Simulation summary

Calculations on Cu17S8 in P-1 with DFT (r2SCAN) yield a formation energy per atom of -0.15 eV per atom.